NiCN2 (P-6m2) | B3LYP | largest single-site spin moment (m_max) 1.536 μB
NiGaO3 (P63/mmc), -1% biaxial strain in the (11-20) plane | DFT-HSE06 | largest single-site spin moment (m_max) 1.004 μB | strain energy per atom -33.54 meV per atom | mean in-plane stress σ_∥ (positive = tensile) 2.233 GPa
RuAlCl₆ (R3̄m), +2% uniaxial strain along [0001] | DFT-r2SCAN (remark: not the ground state) | largest single-site spin moment (m_max) 0.765 μB
La₆IrO₁₂ (R3̄) | vdW-DF-cx | largest single-site spin moment (m_max) 1.481 μB
PdNiBr₆ (R3̄) | mBEEF (remark: not the ground state) | largest single-site spin moment (m_max) 1.425 μB
InGeCrF₆ (P3), -0.75% uniaxial strain along [11-20] | TASK | largest single-site spin moment (m_max) 3.059 μB
CuGeF₆ (P1̄), -1.5% biaxial strain in the (001) plane | WC | largest single-site spin moment (m_max) 0.721 μB
Mg2Sc2MoWO8 (C2/m), at 15 GPa | r2SCAN+D3(BJ)-ATM (remark: not the ground state) | largest single-site spin moment (m_max) 1.390 μB
NaTbO₂ (I4₁/amd) | LDA (VWN) | largest single-site spin moment (m_max) 5.886 μB
VCl₂ (C2/m) | DFT (LDA) | largest single-site spin moment (m_max) 2.353 μB
AgMn2InTe4 (I-42m), +0.75% biaxial strain in the (001) plane | mBJ | largest single-site spin moment (m_max) 4.180 μB
Sr₂LaFeO₆ (Fm3̄m) | PBEsol+U (remark: not the ground state) | largest single-site spin moment (m_max) 3.119 μB